Computed values

DD-RSH-CAM predicts that the argon interstitial in wurtzite BeO (remark: the carriers may be the host's own; a lower state may be missing; a charge may not be stable; the guest may have taken a host atom's site; this method missed its lab check) has a maximum stable charge state of 4 e.

DD-RSH-CAM predicts that lead-site molybdenum in galena (PbS) (#225) (remark: a further charge may be stable; this method missed its lab check) has a maximum stable charge state of 1 e and a lowest charge state that is stable of 0.00 e.

DFT-HSE06 predicts that cadmium-site rhodium in ordered Mg0.75Cd0.25Te (#215) (ordered alloy) has a maximum stable charge state of 1 e and a lowest charge state that is stable of -1 e.

r2SCAN+rVV10 with HSE06 band edges predicts that cadmium-site gallium in zinc-blende CdTe (remark: a further charge may be stable; this method missed its lab check) has a maximum stable charge state of 1 e and a lowest charge state that is stable of 0.00 e.

DFT-HSE06 gives Sr on Hf's site in HfZrO4 (P-1) (an ordered alloy) (remark: a charge may not be stable; a further charge may be stable) a maximum stable charge state of 0.00 e.

DFT-HSE06 gives Ta on Ti's site in rhombohedral BaTiO3 (R3m) (remark: a further charge may be stable; this method missed its lab check) a maximum stable charge state of 1 e and a lowest charge state that is stable of 0.00 e.

DFT-HSE06 gives antimony-site manganese in tellurantimony (Sb2Te3) (remark: a further charge may be stable; this method missed its lab check) a maximum stable charge state of 0.00 e and a lowest charge state that is stable of -1 e.

DD-RSH-CAM gives Mo on Al's site in zinc-blende AlAs (F-43m) a maximum stable charge state of 1 e.